Computed values

According to scalar-relativistic MP2, an isolated neutral He–Bi atom pair (lowest electronic state found, head-on collision, by centre-of-mass energy) (remark: not checked against measurements; lacks spin-orbit coupling, which matters here) has a distance of closest approach (at 1 eV) of 2.162 Å, a distance of closest approach (at 3 eV) of 1.703 Å, a distance of closest approach (at 10 eV) of 1.275 Å, a distance of closest approach (at 30 eV) of 0.997 Å and a distance of closest approach (at 100 eV) of 0.720 Å.

At the scalar-relativistic CCSD(T) level, an isolated neutral Zn–Pd atom pair (lowest electronic state found, head-on collision, by centre-of-mass energy) (remark: not checked against measurements) shows a distance of closest approach (at 1 eV) of 1.852 Å, a distance of closest approach (at 3 eV) of 1.741 Å, a distance of closest approach (at 10 eV) of 1.555 Å, a distance of closest approach (at 30 eV) of 1.342 Å, a distance of closest approach (at 100 eV) of 1.084 Å and a distance of closest approach (at 300 eV) of 0.843 Å.

According to scalar-relativistic ωB97M-V, an isolated pair of neutral Y and Nb atoms (lowest electronic state found, head-on collision, by centre-of-mass energy) (remark: not checked against measurements) has a distance of closest approach (at 1 eV) of 1.868 Å, a distance of closest approach (at 3 eV) of 1.768 Å, a distance of closest approach (at 10 eV) of 1.607 Å, a distance of closest approach (at 30 eV) of 1.407 Å, a distance of closest approach (at 100 eV) of 1.150 Å and a distance of closest approach (at 300 eV) of 0.908 Å.

At the scalar-relativistic r2SCAN level, an isolated neutral Y–Pb atom pair (lowest electronic state found, head-on collision, by centre-of-mass energy) (remark: not checked against measurements; lacks spin-orbit coupling, which matters here) shows a distance of closest approach (at 1 eV) of 2.205 Å, a distance of closest approach (at 3 eV) of 2.075 Å, a distance of closest approach (at 10 eV) of 1.845 Å, a distance of closest approach (at 30 eV) of 1.579 Å and a distance of closest approach (at 100 eV) of 1.261 Å.

At the scalar-relativistic MP2 level, an isolated pair of neutral K and Hf atoms (lowest electronic state found, head-on collision, by centre-of-mass energy) (remark: not checked against measurements) shows a distance of closest approach (at 300 eV) of 0.834 Å and a distance of closest approach (at 1000 eV) of 0.598 Å.

According to scalar-relativistic MP2, an isolated neutral Ti–Cu atom pair (lowest electronic state found, head-on collision, by centre-of-mass energy) (remark: not checked against measurements) has a distance of closest approach (at 100 eV) of 0.932 Å, a distance of closest approach (at 300 eV) of 0.712 Å, a distance of closest approach (at 1000 eV) of 0.516 Å and a distance of closest approach (at 3000 eV) of 0.3542 Å.

At the scalar-relativistic r2SCAN level, an isolated neutral Sr–Tl atom pair (lowest electronic state found, head-on collision, by centre-of-mass energy) (remark: not checked against measurements; lacks spin-orbit coupling, which matters here) shows a distance of closest approach (at 1 eV) of 2.415 Å, a distance of closest approach (at 3 eV) of 2.202 Å, a distance of closest approach (at 10 eV) of 1.889 Å, a distance of closest approach (at 30 eV) of 1.575 Å and a distance of closest approach (at 100 eV) of 1.245 Å.

According to scalar-relativistic MP2, an isolated neutral Ne–Cu atom pair (lowest electronic state found, head-on collision, by centre-of-mass energy) (remark: not checked against measurements; less sure, as one determinant describes the pair poorly; far from CCSD(T), as second order isn't enough) has a distance of closest approach (at 10 eV) of 1.326 Å.

According to scalar-relativistic MP2, an isolated neutral B–P atom pair (lowest electronic state found, head-on collision, by centre-of-mass energy) (remark: not checked against measurements) has a distance of closest approach (at 1000 eV) of 0.276 Å.

According to scalar-relativistic ωB97M-V, an isolated pair of neutral Ni and Hf atoms (lowest electronic state found, head-on collision, by centre-of-mass energy) (remark: not checked against measurements) has a distance of closest approach (at 300 eV) of 0.845 Å, a distance of closest approach (at 1000 eV) of 0.641 Å and a distance of closest approach (at 3000 eV) of 0.4671 Å.

According to scalar-relativistic MP2, an isolated pair of neutral He and S atoms (lowest electronic state found, head-on collision, by centre-of-mass energy) (remark: not checked against measurements) has a distance of closest approach (at 1000 eV) of 0.1762 Å and a distance of closest approach (at 3000 eV) of 0.0893 Å.

At the scalar-relativistic Hartree-Fock level, an isolated neutral K–Bi atom pair (lowest electronic state found, head-on collision, by centre-of-mass energy) (remark: not checked against measurements; lacks spin-orbit coupling, which matters here) shows a distance of closest approach (at 1 eV) of 2.696 Å, a distance of closest approach (at 3 eV) of 2.353 Å, a distance of closest approach (at 10 eV) of 1.906 Å, a distance of closest approach (at 30 eV) of 1.549 Å and a distance of closest approach (at 100 eV) of 1.198 Å.

At the scalar-relativistic LDA level, an isolated pair of neutral Sc and Y atoms (lowest electronic state found, head-on collision, by centre-of-mass energy) (remark: not checked against measurements) shows a distance of closest approach (at 1 eV) of 1.829 Å, a distance of closest approach (at 3 eV) of 1.734 Å, a distance of closest approach (at 10 eV) of 1.557 Å, a distance of closest approach (at 30 eV) of 1.329 Å, a distance of closest approach (at 100 eV) of 1.053 Å and a distance of closest approach (at 300 eV) of 0.810 Å.

According to scalar-relativistic r2SCAN, an isolated neutral F–Ne atom pair (lowest electronic state found, head-on collision, by centre-of-mass energy) (remark: not checked against measurements) has a distance of closest approach (at 1000 eV) of 0.2946 Å and a distance of closest approach (at 3000 eV) of 0.166 Å.

At the scalar-relativistic MP2 level, an isolated neutral Al–Ag atom pair (lowest electronic state found, head-on collision, by centre-of-mass energy) (remark: not checked against measurements) shows a distance of closest approach (at 1 eV) of 1.777 Å, a distance of closest approach (at 3 eV) of 1.676 Å, a distance of closest approach (at 10 eV) of 1.484 Å, a distance of closest approach (at 30 eV) of 1.258 Å, a distance of closest approach (at 100 eV) of 1.002 Å and a distance of closest approach (at 300 eV) of 0.765 Å.

At the scalar-relativistic LDA level, an isolated neutral Cr–Pb atom pair (lowest electronic state found, head-on collision, by centre-of-mass energy) (remark: not checked against measurements) shows a distance of closest approach (at 300 eV) of 0.891 Å, a distance of closest approach (at 1000 eV) of 0.655 Å and a distance of closest approach (at 3000 eV) of 0.4723 Å.